Calculated properties

MoNb2V3 (R-3m, no. 166), (0001)-plane biaxial strain: -3%, cell clamped out of plane; r2SCAN; average distance from each atom to its closest neighbor 2.633 Å; minimum first-shell coordination distance d_min of Nb 2.916 Å; largest Nb–ligand distance in the first coordination shell 3.076 Å
LaNiSnSi (Cmcm), +1.8% shear strain between [100] and [010]; r2SCAN; average distance from each atom to its closest neighbor 2.606 Å; minimum first-shell coordination distance d_min of Si 2.369 Å; largest Si–ligand distance in the first coordination shell 2.384 Å
CrHf2MnZr2 (Cmcm, no. 63), constrained to the Zr2CrTi2Mn lattice; PBEsol; average distance from each atom to its closest neighbor 2.575 Å; average of the 12 shortest interatomic distances from the Hf site 2.810 Å
Co3Ga2Zn2 (R-3m, no. 166), constrained to the Co3Ga2Al2 lattice; r2SCAN; average distance from each atom to its closest neighbor 2.410 Å; average of the 7 shortest interatomic distances from the Zn site 2.441 Å
CoNi4W3 (P4/mmm, no. 123), constrained to the Fe3CoNi4 lattice; PBEsol; average distance from each atom to its closest neighbor 2.407 Å; average of the 12 shortest interatomic distances from the W site 2.508 Å
C2LuPt (P4/nmm, no. 129), constrained to the LuNiC2 lattice; r2SCAN; average distance from each atom to its closest neighbor 1.759 Å; average of the 4 shortest interatomic distances from the Pt site 2.198 Å
IrCu5 (R32), -2.25% biaxial strain in the (10-10) plane, other dimensions held; r2SCAN; average distance from each atom to its closest neighbor 2.515 Å; minimum first-shell coordination distance d_min of Ir 2.529 Å; largest Ir–ligand distance in the first coordination shell 2.560 Å
Se2V (R-3m, no. 166), constrained to the SnSe2 lattice; r2SCAN+D3(BJ); average distance from each atom to its closest neighbor 2.589 Å; average of the 6 shortest interatomic distances from the V site 2.591 Å
AgIrLa (Imma, no. 74), constrained to the LaIrCu lattice; r2SCAN; average distance from each atom to its closest neighbor 2.756 Å; average of the 6 shortest interatomic distances from the Ag site 2.640 Å
P2ScTi (R-3m, no. 166), constrained to the ScHfP2 lattice; PBEsol; average distance from each atom to its closest neighbor 2.579 Å; average of the 6 shortest interatomic distances from the Ti site 2.552 Å
InAl3P3As (P3m1), on the lattice of GaAl3P3As; HSE06; average distance from each atom to its closest neighbor 2.358 Å; average of the 4 shortest interatomic distances from the In site 2.461 Å
In4Al2P3Sb2As (R3), -2.25% biaxial strain in the (10-10) plane, other dimensions held; HSE06; average distance from each atom to its closest neighbor 2.507 Å; minimum first-shell coordination distance d_min of Sb 2.605 Å; largest Sb–ligand distance in the first coordination shell 2.722 Å